Computed values

- Sc2TaVO8 (I-4): r2SCAN mean electron effective mass 3.41 m_e
- PbSrZr2O6 (P4/mmm): BLYP (remark: doubtful) mean electron effective mass 0.88 m_e
- WMo3S6Te2 (Imm2), +1.5% biaxial strain in the (010) plane: r2SCAN+D3(BJ) mean electron effective mass 0.49 m_e
- ordered ZnS0.625Se0.375 (P3m1): r2SCAN mean electron effective mass 0.17 m_e
- K2NiF4-type strontium orthostannate (I4/mmm), +2% biaxial strain in the (001) plane, other dimensions held: GLLB-SC mean electron effective mass 0.42 m_e
- BaSrTi2O6 (R3m), +2% biaxial strain in the (0001) plane, other dimensions held: PBEsol mean electron effective mass 1.16 m_e
- CdSiCS (P3m1), -1% uniaxial strain along [0001]: PBE mean electron effective mass 0.32 m_e
- SbAlSe2Te (R3m): PBE+D3(BJ) (remark: doubtful: the gap is so narrow that the bands may be inverted) mean electron effective mass 0.23 m_e
- Sc2GeSiO7 (Cm): r2SCAN+rVV10 mean electron effective mass 2.12 m_e
- LaBiAl2O6 (I-42m), -0.75% uniaxial strain along [100]: r2SCAN mean electron effective mass 0.31 m_e
- CdCl2-type nickel chloride: rev-vdW-DF2 (remark: doubtful) mean electron effective mass 1.16 m_e
- Zn6SSe3Te2 (P3m1), at 1.5 GPa: GLLB-SC mean electron effective mass 0.12 m_e
- AgLi3H8N4 (I-4), +1.5% biaxial strain in the (001) plane: revTPSS mean electron effective mass 0.51 m_e
- MgSiO3 (C2/m), +1% biaxial strain in the (001) plane: PBEsol mean electron effective mass 0.38 m_e
- HfGe3Si2N8 (Pm): PBEsol mean electron effective mass 0.34 m_e
- InGa4P3As2 (R3m): AM05 mean electron effective mass 0.07 m_e
- InGaAl6N8 (Pm): PBEsol mean electron effective mass 0.27 m_e
- ordered Sn0.75Ge0.25O2 (Cmmm), +1% uniaxial strain along [010]: PBE mean electron effective mass 0.16 m_e
- rutile germanium dioxide, at 3 GPa: PBE+SOC mean electron effective mass 0.24 m_e
- ordered Ba0.5Ca0.5F2 (P4/mmm), +3% biaxial strain in the (001) plane: PBE mean electron effective mass 0.59 m_e
- TiO2 (Fd-3m): GLLB-SC mean electron effective mass 1.15 m_e; vs experimental value: TiO2 (anatase, I41/amd): electron mass = 1 m_e (smallest effective mass, slightly oxygen-deficient)
- Al2PSb (R3m), -3% uniaxial strain along [0001], other dimensions held: WC mean electron effective mass 0.16 m_e
- NaAg4Br5 (C2/m), +0.8% biaxial strain in the (001) plane: PBE mean electron effective mass 0.22 m_e
- Cs6OI4 (R-3c): PBE mean electron effective mass 0.35 m_e
- TiGeSi2O8 (Immm), +2% biaxial strain in the (100) plane: LDA mean electron effective mass 1.01 m_e
- MgSnO2 (P4mm): PBE+D3(BJ) mean electron effective mass 0.51 m_e
- ordered CdSe0.25Te0.75 (P3m1), -1% biaxial strain in the (0001) plane: PBEsol (remark: doubtful: the gap is so narrow that the bands may be inverted) mean electron effective mass 0.05 m_e
- Mg3Al2O6 (R3m), +0.8% biaxial strain in the (0001) plane: PBEsol mean electron effective mass 0.34 m_e
- orthorhombic ZnSiN2 (Pna21), +1.5% uniaxial strain along [100]: PBE mean electron effective mass 0.32 m_e
- AgMg2InSe4 (Cm): PBE (remark: doubtful: the gap is so narrow that the bands may be inverted) mean electron effective mass 0.09 m_e
- antimony trisulfide, freestanding sheet, +2.4% biaxial strain in its plane: PBE mean electron effective mass 0.22 m_e
- Lu4ZrO4Se4 (C2/m): PBE mean electron effective mass 0.30 m_e